Computed values

Crystal & Space group & Case & Functional & Result \\
\hline
LaIr2Ge2 & I4/mmm, tetragonal & - & DFT-r2SCAN & formation energy from the elements -0.86 eV/atom \\
Al2HfO5 & Pbam & (201) surface & DFT-r2SCAN & E_surf 1.52 J m-2 \\
Ta3Ir4Al2Sb3 & P-43m & (100) surface & r²SCAN+rVV10 & E_surf 2.40 J m-2 \\
NaSr4Ni6Cd & P-3m1, trigonal & - & r²SCAN+rVV10 & atomic volume 25.7 Å3/atom \\
Li2Cr2O7 & P-1 & - & r²SCAN+rVV10 & bulk modulus 35 GPa \\
KMnW2O8 & P-1, triclinic & - & DFT-r2SCAN & crystal density 6.33 g/cm3; energy above the convex hull of competing phases 31 meV per atom \\
Na2InGaGe4N8 & P1, triclinic & - & r²SCAN+rVV10 & net magnetization 0.00 μ_B/atom \\
YScGa & I4/mmm, tetragonal & elements: metals & DFT-r2SCAN & lowest antisite pair formation energy 0.75 eV \\
MoNiPd & Pmmn, orthorhombic & - & DFT-r2SCAN & calculated band gap 0.00 eV \\
Ti4MoN4 & I4/m, tetragonal & - & DFT-r2SCAN & modulus of rigidity 177 GPa; Young's modulus E 436 GPa \\
(111)-oriented Cs2TeF6 surface & Fm-3m, cubic & - & band alignment in G0W0 (on r²SCAN's bands) & G0W0 ionization potential of the most stable surface 7.36 eV; electron affinity from one-shot GW -0.11 eV \\
BaMg2GaAlN4 & I-4, tetragonal & - & DFT-r2SCAN & crystal density 4.75 g/cm3; energy above the convex hull of competing phases -29 meV per atom; cohesive energy per atom 4.48 eV/atom \\